Simulation summary

- orthorhombic Pd2PrGe in Pnma, orthorhombic: r2SCAN meta-GGA shear modulus μ 35.8 GPa, E 97.2 GPa, Poisson's ratio σ 0.36, mass per unit volume 9.10 g/cm3, bulk modulus 114 GPa, elastic anisotropy index Aᵁ 0.33
- monoclinic WMnSr2O6 in P2_1/c, monoclinic: r2SCAN+U shear modulus μ 63.8 GPa, E 166 GPa, Poisson's ratio σ 0.30, mass per unit volume 6.53 g/cm3, bulk modulus 139 GPa, elastic anisotropy index Aᵁ 0.11; vs measured: WMnSr2O6 (cubic, (NH4)3FeF6 type, Fm-3m): density 6.59 g/cm³ (calculated from lattice constant)
- monoclinic NbPdCa2O6 in P2_1/m, monoclinic: r2SCAN meta-GGA shear modulus μ 72.2 GPa, E 188 GPa, Poisson's ratio σ 0.30, mass per unit volume 5.16 g/cm3, bulk modulus 156 GPa, elastic anisotropy index Aᵁ 0.27
- cubic IrLaF6 in Fm-3m, cubic: r2SCAN meta-GGA shear modulus μ 26.6 GPa, E 72.3 GPa, Poisson's ratio σ 0.36, mass per unit volume 4.57 g/cm3, bulk modulus 84.7 GPa, elastic anisotropy index Aᵁ 14